DFT-PBE gives a (112̄0)-oriented GaAlAsBi surface [R3m, rhombohedral] (8.6 Å thick film) an IP of 4.54 eV. PW91 gives a (112̄0)-oriented ordered CdS₀.₈Se₀.₂ surface [R3m, rhombohedral] (8.3 Å thick film) an IP of 5.86 eV. DFT (LDA) gives an atomically thin sheet of SnMgBr₆ an IP of 7.51 eV. PBE+D3 gives a (112̄0)-oriented AlGa₂As₃ surface [P3m1, trigonal] (10.2 Å thick film) an IP of 5.05 eV. DFT-r2SCAN gives a (112̄0)-oriented ordered Cd₀.₅Hg₀.₅Te surface [P3m1, trigonal] (4.6 Å thick film) an IP of 5.59 eV. revPBE gives an atomically thin sheet of GaInSSe [R3m, rhombohedral] (1-layer slab) an IP of 5.78 eV. DFT-HSE06 predicts that the (11-20) surface of Cs2PdC2 [P-3m1] (5.8 Å film) has an IP of 2.02 eV. PBE+D3 predicts that an atomically thin sheet of Sb₂S₃ [C2/m, monoclinic] (2 ML) has an IP of 5.71 eV.